- Mg3GeS4 (I-42m): PBEsol (remark: doubtful: the cell is unstable against strain in DFT) elastic constant C11 63.57 GPa, elastic constant C12 49.66 GPa, elastic constant C13 49.46 GPa, elastic constant C33 63.39 GPa, elastic constant C44 -6.15 GPa
- PdIrGe (P4/nmm): SevenNet-0 (machine-learned potential) elastic constant C11 177.5 GPa, elastic constant C12 148.8 GPa, elastic constant C13 144.2 GPa, elastic constant C33 289.1 GPa, elastic constant C44 -26.73 GPa
- Pt2CuIn (Fm-3m): HSE06 (remark: doubtful: the cell is unstable against strain in DFT) elastic constant C11 95.80 GPa, elastic constant C12 216.5 GPa, elastic constant C44 79.46 GPa
- In2AlP2N (P3m1): PBEsol (remark: doubtful: the cell is unstable against strain in DFT) elastic constant C11 76.40 GPa, elastic constant C12 91.30 GPa, elastic constant C13 56.62 GPa, elastic constant C33 182.9 GPa, elastic constant C44 28.49 GPa